First-principles data

compound  system  functional  remark  electronic reaction energy ΔEr [eV]  reaction free energy ΔG(T = 200 °C, pi = 1 bar for each gas) [eV]  reaction free energy ΔG(T = 300 °C, pi = 1 bar for each gas) [eV]  reaction free energy ΔG(T = 400 °C, pi = 1 bar for each gas) [eV]
reaction ScCp3(g) + 3 Al(CH3)3(g) → Al3Sc(s) + 24/5 CpH(g) + 33/5 H2(g)  -  r2SCAN+rVV10//rev-vdW-DF2  this method missed its lab check, putting depositions too far uphill  7.31  2.78  2.06  1.34
reaction Co(CO)3(NO)(g) + Si2H6(g) → CoSi2(s) + 3 CO(g) + 3 H2(g) + NO(g)  -  RPBE//rev-vdW-DF2  this method missed its lab check, putting depositions too far uphill  2.15  -1.02  -1.62  -2.21
reaction IrH(PF3)4(g) + CH3OH(g) + 7/4 O2(g) → Ir(s) + 4 PF3(g) + CO2(g) + 5/2 H2O(g)  -  rev-vdW-DF2  this method missed its lab check, putting depositions too far uphill  -5.68  -8.59  -9.15  -9.71
reaction Ru(dmpd)2(g) + 3 CH3CH2OH(g) → Ru(s) + 3 CH3CHO(g) + 7 C2H4(g)  dmpd: 2,4-dimethylpentadienyl  r2SCAN+rVV10//rev-vdW-DF2  this method missed its lab check, putting depositions too far uphill  5.77  0.14  -0.89  -1.90
reaction MoCl4(gas) + 2/3 Al(CH3)3(gas) ⟶ Mo(solid) + 2/3 AlCl3(gas) + 2 CH3Cl(gas)  -  optB88-vdW//rev-vdW-DF2  this method missed its lab check, putting depositions too far uphill  -0.96  -1.26  -1.33  -1.39
reaction Rh(acac)3(g) + 9 O2(g) → Rh(s) + 9 CO2(g) + 6 CO(g) + 21/2 H2(g)  acac: acetylacetonate  optB88-vdW//rev-vdW-DF2  this method missed its lab check, putting depositions too far uphill  -26.42  -38.53  -40.58  -42.66
reaction Ni(PF3)4(g) + Si2Cl6(g) + 3 H2(g) → NiSi2(s) + 4 PF3(g) + 6 HCl(g)  -  RPBE//rev-vdW-DF2  this method missed its lab check, putting depositions too far uphill  4.51  0.54  -0.22  -0.97